Simulation summary

Rb2Mg3GeP4 (space group C222) / PBEsol / m_e* 0.45 m_0
tetragonal MgYNO (space group P4/mmm) / r2SCAN+rVV10 / m_e* 0.30 m_0
trigonal GaBP₂ (space group P3m1) / r²SCAN / m_e* 0.39 m_0
orthorhombic InAlBP₃ (space group Pmn2₁) / HSE06 / m_e* 0.35 m_0
Mo2SSeTe2 (space group R3m) / TASK / m_e* 0.81 m_0
La3AgO6 (space group P2/m) / r²SCAN (remark: doubtful) / m_e* 1.59 m_0
tetragonal Ba₂LuO₃Br (space group P4/nmm) / r2SCAN+D3(BJ) / m_e* 0.64 m_0
NaAlS2 (space group I-42d) / TASK / m_e* 0.59 m_0
tetragonal Tl₂CdGeS₄ (space group I4̄2m) / LDA / m_e* 0.42 m_0
MgCuAgHfTe4 (space group I-4) / mTASK / m_e* 0.48 m_0
Al4ZrTiO10 (space group Amm2) / LDA / m_e* 3.57 m_0
tetragonal GaNbO₄ (space group I4̄) / r²SCAN (remark: doubtful) / m_e* 0.81 m_0
cubic Zr₃GeO₈ (space group P4̄3m) / r²SCAN / m_e* 2.33 m_0
tetragonal CsRb₂KS₂ (space group P4̄m2) / LDA / m_e* 0.33 m_0
monoclinic Ba₂CdC₃N₆ (space group C2/m) / PBEsol / m_e* 0.71 m_0
KCdSbBr6 (space group P312) / LDA / m_e* 0.72 m_0